Q: What does r2SCAN meta-GGA give for Na6OTe2 in P-3m1?
A: The volume is 23.2 Å³ per atom.

Q: What does HSE06 hybrid DFT give for LiLu2RuO6 in P21/c?
A: The volume is 10.9 Å³ per atom.